Calculated properties

When the (0 1 0) face of BaSn (No. 63) (terminated by Ba over Sn) is calculated with r²SCAN, the outward relaxation of surface Ba atoms relative to the slab center is -0.06 Å.